First-principles data

We ran PBEsol on FeCo5 in P-6m2 and found that its DOS within ~0.4 eV of E_F is 1.212 states/eV per atom, its spin polarisation near the Fermi level is -26.26 % and its maximum local spin moment is 2.139 Bohr magnetons. We ran PBEsol on GaAlNP in R3m and found that its DOS within ~0.4 eV of E_F is 0.166 states/eV per atom.